{"compound": "hexagonal Al0.75Sc0.25N (layered, basal planes fixed flat) with site occupancies of 8.33% Be (cation) and 8.33% O (anion)", "system": "stress-free, one quasi-random Al32Sc12Be4N44O4 cell", "method": "HSE06 on r2SCAN+rVV10 geometries", "remark": "not checked against measurements", "highest filled level relative to the wurtzite phase's (aligned at the anions) [eV]": 1.21, "lowest empty level relative to the wurtzite phase's (aligned at the anions) [eV]": -0.35}
{"compound": "zinc blende AlN with Ga on 4.17% of the cation sites and Lu on 4.17% of the cation sites", "system": "stress-free, one quasi-random Al44Ga2Lu2N48 cell", "method": "HSE06 on r2SCAN+rVV10 geometries", "remark": "not checked against measurements", "highest filled level relative to the wurtzite phase's (aligned at the anions) [eV]": -0.11, "lowest empty level relative to the wurtzite phase's (aligned at the anions) [eV]": -0.97}
{"compound": "rock salt AlN with Ca on 25% of the cation sites and Sn on 25% of the cation sites", "system": "stress-free, one quasi-random Al24Ca12Sn12N48 cell", "method": "HSE06 on r2SCAN+rVV10 geometries", "remark": "not checked against measurements", "highest filled level relative to the wurtzite phase's (aligned at the anions) [eV]": -0.57, "lowest empty level relative to the wurtzite phase's (aligned at the anions) [eV]": 1.14}
{"compound": "h-BN-like ZnO with 8.33% Al and 4.17% compensating vacancies on the cation sublattice, constrained to be planar", "system": "stress-free, one quasi-random Zn42Al4O48 cell", "method": "HSE06 on r2SCAN+rVV10 geometries", "remark": "not checked against measurements", "highest filled level relative to the wurtzite phase's (aligned at the anions) [eV]": -0.23, "lowest empty level relative to the wurtzite phase's (aligned at the anions) [eV]": 0.07}
{"compound": "rock salt AlN with Sr on 8.33% of the cation sites and Ge on 8.33% of the cation sites", "system": "stress-free, one quasi-random Al40Sr4Ge4N48 cell", "method": "HSE06 on r2SCAN+rVV10 geometries", "remark": "not checked against measurements", "highest filled level relative to the wurtzite phase's (aligned at the anions) [eV]": 0.00, "lowest empty level relative to the wurtzite phase's (aligned at the anions) [eV]": 0.37}
{"compound": "rock salt ZnO with Co on 4.17% of the cation sites", "system": "stress-free, one quasi-random Zn46Co2O48 cell", "method": "HSE06 on r2SCAN+rVV10 geometries", "remark": "not checked against measurements", "highest filled level relative to the wurtzite phase's (aligned at the anions) [eV]": -0.19, "lowest empty level relative to the wurtzite phase's (aligned at the anions) [eV]": 0.26}